r²SCAN+D3(BJ) predicts that ZnCdS2 [P-4m2, no. 115] has an elastic Debye temperature of 272.7 K.
WC gives NiAgAl2 [R-3m] an elastic Debye temperature of 378.3 K.
PET-OMAD-S (machine-learned potential) gives CsK3Cl2I2 [I4/mmm] an elastic Debye temperature of 144.9 K.
SevenNet-l3i5 (machine-learned potential) gives Ge2HfSiN4O2 [P1, no. 1] an elastic Debye temperature of 396.5 K.
MACE-MPA-0 (machine-learned potential) gives In3GaSb4 [Amm2, no. 38] an elastic Debye temperature of 191.1 K.
DFT-LDA predicts that GaAlAsP [I212121] has an elastic Debye temperature of 408.0 K.
PET-OMat-S (machine-learned potential) predicts that In2SbAs [P-4m2] has an elastic Debye temperature of 205.5 K.
GGA-PBE gives Zn3CdS4 [P-43m, no. 215] an elastic Debye temperature of 309.2 K.
GGA-PBE gives CdSnMoO6 [P312, no. 149] an elastic Debye temperature of 342.8 K.
PET-OMat-S+D3(BJ) (machine-learned potential) gives In4GaP4As [Cm] an elastic Debye temperature of 293.2 K.
GGA-PBEsol gives YSc2AlN4 [P2/m] an elastic Debye temperature of 786.9 K.
GGA-PBE predicts that Li2HgI4 [P-42m, no. 111] has an elastic Debye temperature of 101.7 K.
PET-OMAD-S (machine-learned potential) gives SnGe2Si9 [Cm, no. 8] an elastic Debye temperature of 428.6 K.
GFN1-xTB (tight binding) predicts that SnPbSi3Ge5 [P1] has an elastic Debye temperature of 281.8 K.
PET-OMAD-S (machine-learned potential) gives GaAlNAs [P222_1, no. 17] an elastic Debye temperature of 433.4 K.
PET-MAD-S 1.6 (machine-learned potential) predicts that AlGa3F12 [Im-3m] has an elastic Debye temperature of 593.4 K.